Simulation summary

| crystal | symmetry | system | functional | remark | isotropic ⁹¹Zr HFCC [MHz] |
|---|---|---|---|---|---|
| monoclinic ZrO2 | P21/c | Pt on Zr's site, charge +1, spin 1/2, about C1 symmetry, nucleus: Zr with 7 O at 2.03 to 2.38 Å, 2.38 Å from the atom with the most spin | HSE06 | hardly checked against measurements for such a metal; the isotropic part is numerically unsure by about 3 MHz; the isotropic part lacks core polarization | 5.71 |